First-principles data

With r2SCAN, we obtain for orthorhombic Al2Cl3F3 [Fmmm] (remark: doubtful: the cell and its end members may not have kept one structure) a formation energy referenced to the Pm-3m phases of AlF3 and AlCl3 of 76.10 meV atom⁻¹. Calculations on trigonal B6AsN5 [P31m] with PBEsol yield a volume per atom of 7.0 Å³/atom. With PET-OMat-S+D3(BJ) (machine-learned potential), we obtain for a two-dimensional (2D) nanosheet of skippenite (Bi2Se2Te) (3L) a cleavage energy E_cl of 0.35 J/m2. Calculations on a two-dimensional (2D) nanosheet of monoclinic TaWSe4 [Cm] (2L) with PBE+D3(BJ) yield a workfunction of 5.34 eV. Calculations on hexagonal ZrSiC2 [P63mc] with PBEsol yield a stiffness matrix element C13 of 124.9 GPa, a stiffness matrix element C33 of 251.4 GPa and a stiffness matrix element C44 of 16.67 GPa. With LDA, we obtain for Zn3AlGaO6 [Pm] an E_form of -2.10 eV atom⁻¹. Calculations on monoclinic ordered Mg0.5Zn0.5Te0.125Se0.875 [Pm] with PBE yield a mass density of 4.141 g/cc, an average nearest-neighbor distance of 2.540 Å, a length of lattice vector a of 7.241 Å, a length of lattice vector b of 4.183 Å, a length of lattice vector c of 13.76 Å and a lattice parameter β (conventional cell) of 90.04 deg. Calculations on a two-dimensional (2D) nanosheet of orthorhombic GeSe (2L) with rev-vdW-DF2 (remark: doubtful) yield a cleavage energy E_cl of 0.48 J/m2. With LDA (VWN), we obtain for a (001) slab of K2NiF4-type Ba2PbO4 (20.1 Å thick) (remark: doubtful: it includes the strain energy of another functional's geometry) an E_surf of 0.74 J/m2. With r2SCAN, we obtain for orthorhombic ordered In0.5Ga0.5P [Pmn21] a length of lattice vector a of 4.003 Å, a length of lattice vector b of 8.049 Å and a length of lattice vector c of 5.677 Å. Calculations on NiCuIn [P3m1] with PET-OMat-S (machine-learned potential) yield a volume per atom of 14.4 Å³/atom. Calculations on GeHf3Sn2N8 [Pm] with PBE (remark: doubtful: the cell and its end members may not have kept one structure) yield a formation energy referenced to the Pm phases of GeSn5N8 and GeHf5N8 of 11.26 meV atom⁻¹. Calculations on monoclinic ThS3 [P21/m] with MACE-MPA-0+D3(BJ) (machine-learned potential) yield a volume per atom of 24.3 Å³/atom. Calculations on a neutral vacant gallium site (site 3 of 3) in rhombohedral Ga7P4As3 [R3] (42-atom simulation cell, with respect to the elemental phases) with LDA (remark: doubtful: it includes the strain energy of another functional's geometry) yield a ΔE_f of 4.24 eV. Calculations on a (11-20) slab of rhombohedral ordered Sn0.5Ge0.5S0.5Te0.5 [R3m] (4.2 Å thick) with HSE06 yield a calculated bandgap of 1.59 eV. Calculations on a titanium substitutional on yttrium in orthorhombic YC2 [Immm] (+1% (100) epitaxial strain, dopant fraction 1/8) with PBE yield a D(E) averaged from about 0.4 eV below to about 0.4 eV above E_F of 0.313 states/eV per atom.